Computed values

With GGA-PBEsol, we obtain for CaY2Au3 intermetallic (P4/mmm) a bulk modulus K of 76 GPa. With optB88-vdW, we obtain for VW8 intermetallic (I4/mmm) (remark: doubtful: it includes the strain energy of another functional's geometry) a formation energy of -0.04 eV/atom. Calculations on Ag4Cu3 (C2/m) with HSEsol yield a calculated Eg of 0.00 eV. Calculations on neutral C_i in Sc2CoNiGa10 intermetallic (P4/mmm) (supercell of 28 atoms) with r2SCAN+SOC yield an average DOS within approximately ±0.4 eV of the Fermi level of 0.312 states/eV per atom. With r²SCAN, we obtain for K2PbSeTe (P21/m) a volume of 41.3 Å³/atom. With DFT-LDA, we obtain for the (11-20) facet of Co3AgCu3 intermetallic (R3m) (slab thickness = 5.1 Å) a net spin moment of 0.72 μ_B/atom. Calculations on the indium gallium aluminum arsenide In2Ga2AlAs5 (I-4m2) with PET-OMAD-S (machine-learned potential) yield a formation energy of -0.28 eV/atom. With r²SCAN, we obtain for the (100) facet of indium gallium telluride In2GaTe3 (C2/m) (slab thickness = 12.8 Å) an average DOS within approximately ±0.2 eV of the Fermi level of 0.348 states/eV per atom. Calculations on neutral B_i in Pt3Cu4 intermetallic (R3) (supercell of 28 atoms) with HSEsol yield an average DOS within approximately ±0.4 eV of the Fermi level of 0.312 states/eV per atom. With r²SCAN, we obtain for As_Ge in Zr3Ti3Ge2Si (P31m) (1 in every 12 substituted) an average DOS within approximately ±0.4 eV of the Fermi level of 0.632 states/eV per atom. With HSE, we obtain for Co6CuAg (Pmm2) (remark: doubtful: the cell isn't fully relaxed) an average DOS within approximately ±0.4 eV of the Fermi level of 0.375 states/eV per atom, a spin polarisation in the vicinity of the Fermi level of -31.73 %, a largest single-site spin moment (m_max) of 2.159 μ_B and a mixing energy relative to Co3Ag and Co3Cu in the Pmmn structure of 44.50 meV/atom. With PBEsol+DMFT, we obtain for C_P in nickel zinc phosphide Ni5ZnP (P4/mmm) (1 in every 4 substituted) a highest long-lived on-site d-electron moment in the paramagnetic (PM) phase of 0.170 μ_B and a max. d-shell μ_inst of 1.004 μ_B.